Relaxed structures from a DFT study of the reaction F* + SiF3* → SiF4 (ligand's removal by a reducing agent's fragment; following SiF4 → SiF3* + F*; the grafted Si is bonded to three W of the surface) on bare W(110)

They can include metastable forms and reference structures, such as a clean host or a free molecule. Learned potentials proposed many of the starting structures, and made any amorphous part.

A slab (F4SiW64), relaxed in r2SCAN+rVV10 with the first 32 atoms held:
69
Lattice="10.9511 0 0 -3.6504 10.3248 0 0 0 22.5" pbc="T T F"
W 0.913 1.291 6
W 3.65 1.291 6
W 6.388 1.291 6
W 9.126 1.291 6
W 0 3.872 6
W 2.738 3.872 6
W 5.475 3.872 6
W 8.213 3.872 6
W -0.913 6.453 6
W 1.825 6.453 6
W 4.563 6.453 6
W 7.301 6.453 6
W -1.825 9.034 6
W 0.913 9.034 6
W 3.65 9.034 6
W 6.388 9.034 6
W 0 0 8.235
W 2.738 0 8.235
W 5.476 0 8.235
W 8.213 0 8.235
W -0.913 2.581 8.235
W 1.825 2.581 8.235
W 4.563 2.581 8.235
W 7.301 2.581 8.235
W -1.825 5.162 8.235
W 0.913 5.162 8.235
W 3.65 5.162 8.235
W 6.388 5.162 8.235
W -2.738 7.744 8.235
W 0 7.744 8.235
W 2.738 7.744 8.235
W 5.475 7.744 8.235
W 0.905 1.287 10.479
W 3.645 1.291 10.478
W 6.382 1.299 10.492
W 9.118 1.3 10.475
W 2.727 3.847 10.45
W -0.004 3.87 10.474
W 5.472 3.867 10.508
W 8.211 3.872 10.483
W 1.832 6.445 10.482
W -0.907 6.454 10.474
W 4.576 6.457 10.472
W 7.302 6.46 10.476
W -1.823 9.033 10.481
W 0.916 9.033 10.479
W 3.658 9.029 10.467
W 6.392 9.043 10.471
W 0 0.012 12.628
W 2.733 0.006 12.637
W 8.193 -0.001 12.618
W 1.852 2.595 12.625
W 10.015 2.591 12.637
W -1.796 5.167 12.633
W 0.913 5.165 12.645
W -0.008 7.745 12.646
W 2.719 7.729 12.638
W -2.714 7.756 12.622
W 1.815 10.261 12.616
W 7.317 2.539 12.702
W 4.541 2.598 12.713
W 3.652 5.172 12.671
W 6.452 5.19 12.651
W 5.469 7.761 12.67
F 5.912 2.538 14.31
Si 4.693 5.834 14.809
F 6.246 5.212 14.949
F 5.207 7.43 14.945
F 4.135 5.601 16.272

A slab (F4SiW64), relaxed in r2SCAN+rVV10 with the first 32 atoms held:
69
Lattice="10.9511 0 0 -3.6504 10.3248 0 0 0 22.5" pbc="T T F"
W 0.913 1.291 6
W 3.65 1.291 6
W 6.388 1.291 6
W 9.126 1.291 6
W 0 3.872 6
W 2.738 3.872 6
W 5.475 3.872 6
W 8.213 3.872 6
W -0.913 6.453 6
W 1.825 6.453 6
W 4.563 6.453 6
W 7.301 6.453 6
W -1.825 9.034 6
W 0.913 9.034 6
W 3.65 9.034 6
W 6.388 9.034 6
W 0 0 8.235
W 2.738 0 8.235
W 5.476 0 8.235
W 8.213 0 8.235
W -0.913 2.581 8.235
W 1.825 2.581 8.235
W 4.563 2.581 8.235
W 7.301 2.581 8.235
W -1.825 5.162 8.235
W 0.913 5.162 8.235
W 3.65 5.162 8.235
W 6.388 5.162 8.235
W -2.738 7.744 8.235
W 0 7.744 8.235
W 2.738 7.744 8.235
W 5.475 7.744 8.235
W 0.906 1.275 10.469
W 3.641 1.293 10.494
W 6.387 1.295 10.466
W 9.125 1.294 10.467
W 0.005 3.871 10.479
W 2.746 3.885 10.473
W 5.476 3.876 10.498
W 8.21 3.879 10.479
W -0.909 6.449 10.477
W 1.83 6.447 10.469
W 7.309 6.45 10.483
W 4.57 6.452 10.493
W -1.822 9.03 10.479
W 0.905 9.037 10.476
W 3.647 9.034 10.461
W 6.385 9.031 10.479
W -0.002 0.008 12.623
W 8.209 0.015 12.633
W 7.313 2.575 12.629
W 10.034 2.589 12.645
W 0.934 5.159 12.646
W 9.107 5.164 12.642
W -2.732 7.736 12.637
W 0.007 7.725 12.628
W 2.752 7.75 12.63
W 5.487 7.804 12.614
W 1.851 10.305 12.609
W 4.589 2.516 12.655
W 1.796 2.586 12.665
W 6.413 5.145 12.704
W 3.631 5.211 12.677
W -0.917 10.297 12.699
F 5.002 5.122 14.294
Si 2.744 1.958 14.86
F 4.348 2.392 14.991
F 2.914 0.315 15.053
F 2.197 2.376 16.284

A slab (F4SiW64), relaxed in r2SCAN+rVV10 with the first 32 atoms held:
69
Lattice="10.9511 0 0 -3.6504 10.3248 0 0 0 22.5" pbc="T T F"
W 0.913 1.291 6
W 3.65 1.291 6
W 6.388 1.291 6
W 9.126 1.291 6
W 0 3.872 6
W 2.738 3.872 6
W 5.476 3.872 6
W 8.213 3.872 6
W -0.913 6.453 6
W 1.825 6.453 6
W 4.563 6.453 6
W 7.301 6.453 6
W -1.825 9.034 6
W 0.913 9.034 6
W 3.65 9.034 6
W 6.388 9.034 6
W 0 0 8.235
W 2.738 0 8.235
W 5.476 0 8.235
W 8.213 0 8.235
W -0.913 2.581 8.235
W 1.825 2.581 8.235
W 4.563 2.581 8.235
W 7.301 2.581 8.235
W -1.825 5.162 8.235
W 0.913 5.162 8.235
W 3.65 5.162 8.235
W 6.388 5.162 8.235
W -2.738 7.744 8.235
W 0 7.744 8.235
W 2.738 7.744 8.235
W 5.476 7.744 8.235
W 0.918 1.29 10.495
W 3.638 1.294 10.495
W 6.379 1.278 10.455
W 9.12 1.297 10.468
W 0.011 3.868 10.471
W 2.738 3.87 10.481
W 5.486 3.869 10.492
W 8.22 3.887 10.465
W -0.906 6.455 10.477
W 1.823 6.453 10.474
W 4.57 6.451 10.482
W 7.299 6.455 10.48
W -1.821 9.029 10.484
W 0.902 9.033 10.478
W 3.65 9.032 10.468
W 6.386 9.036 10.48
W 5.487 0 12.611
W 8.203 0.002 12.642
W 10.034 2.564 12.637
W 0.92 5.143 12.637
W -1.809 5.157 12.616
W 3.629 5.184 12.614
W -2.734 7.742 12.635
W 2.732 7.746 12.637
W 5.469 7.747 12.638
W -0.008 7.763 12.641
W 7.245 10.293 12.616
W 1.784 2.585 12.7
W 4.586 2.608 12.653
W 7.321 2.568 12.664
W 6.384 5.193 12.695
W -0.889 10.312 12.7
F 2.262 1.287 14.306
Si 6.38 3.205 14.861
F 4.768 2.802 15.003
F 6.236 4.852 15.05
F 6.927 2.778 16.283

A slab (F4SiW64), relaxed in r2SCAN+rVV10 with the first 32 atoms held:
69
Lattice="10.9511 0 0 -3.6504 10.3248 0 0 0 22.5" pbc="T T F"
W 0.913 1.291 6
W 3.65 1.291 6
W 6.388 1.291 6
W 9.126 1.291 6
W 0 3.872 6
W 2.738 3.872 6
W 5.475 3.872 6
W 8.213 3.872 6
W -0.913 6.453 6
W 1.825 6.453 6
W 4.563 6.453 6
W 7.301 6.453 6
W -1.825 9.034 6
W 0.913 9.034 6
W 3.65 9.034 6
W 6.388 9.034 6
W 0 0 8.235
W 2.738 0 8.235
W 5.476 0 8.235
W 8.213 0 8.235
W -0.913 2.581 8.235
W 1.825 2.581 8.235
W 4.563 2.581 8.235
W 7.301 2.581 8.235
W -1.825 5.162 8.235
W 0.913 5.162 8.235
W 3.65 5.162 8.235
W 6.388 5.162 8.235
W -2.738 7.744 8.235
W 0 7.744 8.235
W 2.738 7.744 8.235
W 5.475 7.744 8.235
W 0.915 1.291 10.484
W 3.654 1.295 10.508
W 6.399 1.315 10.451
W 9.129 1.292 10.474
W 0.008 3.862 10.476
W 2.744 3.863 10.492
W 5.48 3.872 10.479
W 8.221 3.875 10.479
W -0.915 6.445 10.471
W 1.818 6.458 10.467
W 4.56 6.454 10.48
W 7.299 6.453 10.481
W -1.826 9.028 10.476
W 0.9 9.03 10.472
W 3.644 9.042 10.482
W 6.383 9.034 10.475
W -0.889 2.572 12.637
W 7.273 2.568 12.625
W 0.933 5.163 12.619
W 3.661 5.227 12.616
W 6.394 5.156 12.638
W 9.126 5.15 12.629
W 5.485 7.742 12.646
W 8.19 7.731 12.623
W 2.757 7.759 12.638
W 4.563 10.323 12.645
W 7.271 10.32 12.634
W 1.809 2.624 12.703
W 4.586 2.564 12.714
W 0.007 7.726 12.671
W -0.976 10.297 12.651
W 1.823 10.315 12.672
F 3.215 2.625 14.31
Si 0.781 9.651 14.81
F 0.265 8.055 14.945
F -0.771 10.273 14.949
F 1.338 9.882 16.274
